Calculated properties

ScSbSe3, Ge substituting for Sb in a sheet, 1 in 4 by hybrid DFT (HSE06) (remark: doubtful: it includes the strain energy of another functional's geometry) → substitution energy E$_{sub}$ 0.53 eV